First-principles data

According to B2GP-PLYP-D3(BJ)//ωB97X-D3(BJ), the gas-phase ion-pair formation e⁻ + RuCpCl(CO) → RuCp(CO)⁺ + Cl⁻ + e⁻ (remark: not checked against measurements) has a thermochemical threshold energy at 0 K of 7.02 eV. According to r2SCAN, the bound C–vacancy pair, with the vacancy on the Al site, in OsAl [Pm-3m] (C next to 4 Os and 1 Al) has a vibrational energy ħω of C in the fixed host (lowest of three modes) of 64 meV, a vibrational energy ħω of C in the fixed host (middle of three modes) of 70 meV and a vibrational energy ħω of C in the fixed host (highest of three modes) of 70 meV. According to HSE06 (partly with r2SCAN force constants) + T-matrix and Boltzmann transport, sulfur substituting for oxygen (S_{O}) in ZnInGaO4 [R3m] (ordered model, (1 Ga + 3 Zn)-coordinated O site, neutral, 1e20 defects/cm³, averaged over directions) (remark: the same calculation in r2SCAN missed its lab check; the real, disordered material conducts heat much less well; probably a little high, from the phonon mesh) has a reduction of the lattice thermal conductivity at 300 K of 13 % and an added thermal resistivity at 300 K of 6.0 m K/kW. At the ωB97M-V//ωB97X-D3(BJ) level, the gas-phase dissociative ionization e⁻ + Ir(MeCp)(cod) → Ir(cod)⁺ + MeCp + 2 e⁻ (cod: 1,5-cyclooctadiene) (remark: not checked against measurements) shows a thermochemical threshold energy at 0 K of 10.90 eV. According to ωB97M-V//ωB97X-D3(BJ), gaseous HN3 (name: hydrazoic acid) (remark: the ion is at best metastable) has an adiabatic electron affinity of -0.06 eV. At the HSE06 level, Cl on S's site in free-standing monolayer 2H-MoS2 (remark: such values missed their lab check) shows a transition level above valence band (+1/0) of 1.38 eV, a transition level below conduction band (+1/0) of 0.84 eV, a transition level relative to the vacuum level (+1/0) of -4.99 eV, a transition level above valence band (0/-1) of 2.34 eV, a transition level below conduction band (0/-1) of -0.12 eV and a transition level relative to the vacuum level (0/-1) of -4.04 eV. According to PBE0-D3(BJ)//ωB97X-D3(BJ), the gas-phase dissociative electron attachment e⁻ + V(NMe2)2 → V(NMe2) + NMe2⁻ (remark: not checked against measurements) has a thermochemical threshold energy at 0 K of 2.67 eV. According to r2SCAN + transition-state theory, oxygen vacancy (V_O) in amorphous indium gallium oxide with In:Ga = 1:5 (180-atom sample no. 7) (remark: a learned potential made the glass; not checked against measurements) has an activation energy of the defect's diffusivity (charge +2, 100 to 400 °C) of 1.36 eV and a log10 of the diffusivity's Arrhenius prefactor in cm²/s (charge +2, 100 to 400 °C) of -2.7. At the r2SCAN level, an O atom (bonded to 2 In and 1 Ga at 1.81 to 2.14 Å) in In-Ga-Zn oxide (amorphous, 3:1:1 metal atomic ratio) (defect-free, quenched sample 2) (remark: such values missed their lab check; a learned potential made the glass) shows a quadrupole coupling C_Q of ¹⁷O of 3.37 MHz and a field-gradient asymmetry η of 0.75. At the HISS level, H_i point defect near the interface of a-Al2O3 on a-InGaZn4O7 (1.5 Å into the amorphous Al2O3 from interface 2, bonded to 1 O at charge +1, bonded to 2 Al at charge -1) (remark: one site in one model; one charge is only metastable; its depth differs with its charge; the same calculation in HSE06 missed its lab check) shows a transition level above valence band of amorphous InGaZn4O7 (+1/0) of 5.98 eV and a transition level above valence band of amorphous InGaZn4O7 (+1/-1) of 3.98 eV. According to ωB97M-V/C-PCM//B3LYP-D4, the aqueous cleavage of the Si-O bond of Si(OSiH3)2F-OSiH3 (a cluster model of SiO2) by NH3 (3 further explicit waters, etchant at 1 mol/L, associative path) (remark: this method missed its lab check; the change with temperature is unreliable) has a log10 of the Eyring rate per bond in s⁻¹ (80 °C, 1 mol/L of etchant) of -2.0. According to ωB97M-V/SMD//B3LYP-D4 with 12 explicit outer waters, Cr(OH)(H2O)4⁺ (aq) (square pyramidal, quintet) has a mean total intrinsic atomic orbital charge on the outer waters of 0.29 e. According to PBEsol, indium-doped TiO2 anatase with interstitial lithium (2 In in place of Ti and 2 Li_int in 8 formula units) (lowest arrangement found, stress-free) (remark: the same calculation in r2SCAN+rVV10 missed its lab check; these methods wrongly put other TiO2 phases below rutile) has an energy relative to the rutile phase of 22.3 meV per formula unit. According to RPBE//rev-vdW-DF2, CNH* ⟶ CN* + H* at the Ni-terminated (100) facet of δ-phase Ni2Si (lattice constants b < a < c) has an activation barrier from the adsorbed reactant of 0.88 eV. According to r2SCAN, Σ3 (112)[1-10] symmetric tilt grain boundary of CsCl-structured NiAl with substitutional Co on Al sites (2.49 solute atoms per nm²) has a shortest Co-Ni distance of 2.44 Å, a shortest Co-Al distance of 2.45 Å, an expansion normal to the boundary, relative to the clean one of -0.03 Å and a magnetic moment of the Co solute of 1.89 μB. According to PBEsol on HSE06 geometries, copper substituting for silicon (Cu_{Si}) in 4H-SiC (4H polytype, charge -1, spin 1, on the hexagonal site of Si, about C3v symmetry, nucleus: Si with 4 C at 1.82 to 1.90 Å, 3.04 Å from the atom with the most spin, mean of 3 alike) (remark: not fully relaxed; the isotropic part lacks core polarization) has an isotropic ²⁹Si hyperfine coupling a of -4.94 MHz and an axial ²⁹Si hyperfine coupling b (A∥ = a + 2b) of -0.87 MHz.